[ωB97M-V/SMD//B3LYP-D4 with no outer waters] aqueous [Co(C₂H₂N₃)(C₂H₃N₃)(H₂O)₄]⁺ ion, octahedral, quartet, ligand bound by 2 ring N, protonated at ring N; ligand, in any protonation state: 1,2,4-triazole: lowest Wiberg bond order from Co to the ligand's ring N = 0.21, highest Wiberg bond order from Co to the ligand's ring N = 0.24, minimum cobalt–water Wiberg bond index = 0.14, largest Co–O(water) Wiberg bond index = 0.15